Computed values

formula; space group; case; method; smallest-magnitude principal component of the carbon-13 HFC tensor [MHz]; principal ¹³C hyperfine coupling constant of intermediate magnitude [MHz]; principal ¹³C hyperfine coupling constant of largest magnitude [MHz]; core polarisation term of the ¹³C isotropic HFCC [MHz]
4H-SiC; P6_3mc; complex of a Ga-on-Si substitution and a Sc-on-Si substitution, 4H polytype, charge -1, spin 1/2, on the hexagonal site of Si and the quasi-cubic site of Si, about Cs symmetry, nucleus: C with 2 Si at 1.82 to 1.83 Å, 1 Ga at 2.00 Å and 1 Sc at 2.12 Å, with the most spin; hybrid DFT (HSE06); 0.31; 1.07; 162; -62.2